Computed values

When the Ge_Al–V_Al center in wurtzite aluminum nitride (charge -1, spin 1/2, about Cs symmetry, nucleus: Al with 4 N at 1.87 to 1.91 Å, 1.87 Å from the atom with the most spin) is calculated with PBEsol on HSE06 geometries (remark: the isotropic part lacks core polarization), the isotropic component of the aluminum-27 hyperfine interaction is -20.4 MHz and the b(²⁷Al) = (A∥ − A_iso)/2 is 0.88 MHz.